Zn4PdY (F-43m), substitutional hafnium on the yttrium site (Hf(Y)), 1/4 substitution by OFR2 (remark: doubtful: the cells may differ in a second way, such as a distortion that only some of them made, so their differences needn't come from the stated change) => N(E) within ~0.4 eV of E_F 0.556 states/eV per atom
MgLa2Zn (P4/mmm), Hf substituting for La, 1 in 16 by DFT-PBEsol => N(E) within ~0.4 eV of E_F 0.927 states/eV per atom
MoTaSe3Te (Pmm2), neutral molybdenum antisite on the tantalum site (Mo(Ta)) (next to 6 Se), 24-atom simulation cell by optB88-vdW (remark: doubtful: the cell's symmetry or starting geometry may have kept it from a lower structure) => N(E) within ~0.4 eV of E_F 0.579 states/eV per atom
Ir7Nb (Fm-3m), substitutional silver on the iridium site (Ag(Ir)) (next to 12 Ir), 1/28 substitution by r2SCAN-L => N(E) within ~0.4 eV of E_F 0.752 states/eV per atom
ZnCuLa4 (P4/mmm) by rev-vdW-DF2 => N(E) within ~0.4 eV of E_F 1.194 states/eV per atom
antiperovskite InSc3N (Pm-3m), substitutional beryllium on the indium site (Be(In)), 1/8 substitution by hybrid DFT (HSE06) => N(E) within ~0.4 eV of E_F 0.361 states/eV per atom
La2AsSe (R-3m) by DFT (r2SCAN) => N(E) within ~0.4 eV of E_F 0.410 states/eV per atom
Mn2B (I4/mcm), substitutional phosphorus on the boron site (P(B)), 1/8 substitution by DFT (r2SCAN) => N(E) within ~0.4 eV of E_F 0.994 states/eV per atom
IrCa2B (R3m), substitutional carbon on the boron site (C(B)), 1/13 substitution by BEEF-vdW => N(E) within ~0.4 eV of E_F 0.614 states/eV per atom
Mn3Si (Fm-3m) by v2-sregTM (remark: doubtful: the cells may be in different spin or electronic states, so their differences needn't come from the stated change) => N(E) within ~0.4 eV of E_F 0.717 states/eV per atom, spin polarisation of the electronic states near the Fermi level -27.34 %, largest local spin magnetic moment μ_spin 1.467 μ_B; vs lab value: ordered moment = 2 μB (Heusler type, for Mn, Mn I site, approximate)
Ti4O5 (I4/m), Sb substituting for Ti, 1 in 16 by HISS (remark: doubtful: the cell isn't fully relaxed) => N(E) within ~0.4 eV of E_F 0.090 states/eV per atom
Pd12Sc3Mg (P4/mmm), neutral scandium-site vacancy (V(Sc)) (site 2 of 2), 32-atom simulation cell by r2SCAN+D3(BJ) => N(E) within ~0.4 eV of E_F 0.754 states/eV per atom
LaCu3Ge2 (P63/mmc), Si substituting for Ge, 1 in 12 by DFT-PBEsol => N(E) within ~0.4 eV of E_F 0.399 states/eV per atom
Al8Ca3Ba (Cm), substitutional zinc on the aluminum site (Zn(Al)) (site 2 of 4), 1/24 substitution by hybrid DFT (HSE06) => N(E) within ~0.4 eV of E_F 0.439 states/eV per atom
In5ScSb2Te4 (P1) by DFT (r2SCAN) => N(E) within ~0.4 eV of E_F 0.376 states/eV per atom, alloy formation enthalpy from the C2/c parent compounds Sc3SbTe2 and In3SbTe2 18.66 meV per atom
Al4Au8Ca (C2/m), neutral aluminum self-interstitial (Al(i)), 26-atom simulation cell by v2-sregTM => N(E) within ~0.4 eV of E_F 0.301 states/eV per atom
GaRhLa (P4/nmm) by SOGGA => N(E) within ~0.4 eV of E_F 0.717 states/eV per atom
YMn2Ga2C (P4/mmm), neutral Y interstitial, 24-atom cell by DFT (r2SCAN) => N(E) within ~0.4 eV of E_F 0.422 states/eV per atom, spin polarisation of the electronic states near the Fermi level 14.69 %, cell spin magnetic moment 20.56 μ_B, largest local spin magnetic moment μ_spin 2.745 μ_B
AlZr2Mg (P4/mmm), neutral aluminum antisite on the magnesium site (Al(Mg)), 36-atom simulation cell by r2SCAN+rVV10 => N(E) within ~0.4 eV of E_F 0.704 states/eV per atom
Au2Cu2Sn (I4mm), Cd substituting for Au (10-fold site), 1 in 10 by DFT (r2SCAN) => N(E) within ~0.4 eV of E_F 0.284 states/eV per atom
PtTe (R-3m), Sn substituting for Pt, 7.14% Sn by rVV10 => N(E) within ~0.4 eV of E_F 0.520 states/eV per atom
Sn5La2 (P2/m) by DFT-PBEsol => N(E) within ~0.4 eV of E_F 0.494 states/eV per atom
CoLaC (P4_2/mmc) by DFT (LDA) => N(E) within ~0.4 eV of E_F 0.770 states/eV per atom
NiHf3Si3 (C2/m), substitutional gallium on the silicon site (Ga(Si)) (next to 7 Hf, 1 Ni and 1 Si), 1/18 substitution by hybrid DFT (HSE06) => N(E) within ~0.4 eV of E_F 0.328 states/eV per atom
Zr2ZnN (Cmcm) by optPBE-vdW => N(E) within ~0.4 eV of E_F 0.481 states/eV per atom
ScAu4Zn3 (P4/mmm), neutral Sc-on-Zn antisite (site 1 of 3), 32-atom cell by r2SCAN+SOC => N(E) within ~0.4 eV of E_F 0.402 states/eV per atom
Ga2Ti4CN (P-3m1), substitutional lead on the titanium site (Pb(Ti)) (next to 3 C), 1/16 substitution by DFT-PBEsol => N(E) within ~0.4 eV of E_F 0.419 states/eV per atom
V2WNbS8 (Pmm2), neutral sulfur-site vacancy (v(S)) (next to 2 Nb and 1 V), 24-atom simulation cell by r2SCAN+D3(BJ) => N(E) within ~0.4 eV of E_F 0.364 states/eV per atom, spin polarisation of the electronic states near the Fermi level -13.48 %, cell spin magnetic moment 3.036 μ_B, largest local spin magnetic moment μ_spin 0.902 μ_B
L12 Pt3In (Pm-3m), Au substituting for In, 1 in 8 by vdW-DF2 => N(E) within ~0.4 eV of E_F 0.917 states/eV per atom
GaMnSi (I4/mmm), neutral oxygen interstitial defect (O(i)), 30-atom simulation cell by r2SCAN+rVV10 => N(E) within ~0.4 eV of E_F 0.497 states/eV per atom
SnGaAuZr (Pmmm), neutral gold-site vacancy (V(Au)), 32-atom simulation cell by optPBE-vdW => N(E) within ~0.4 eV of E_F 0.455 states/eV per atom
W2Mo (C2/m) by DFT-PBEsol => N(E) within ~0.4 eV of E_F 0.522 states/eV per atom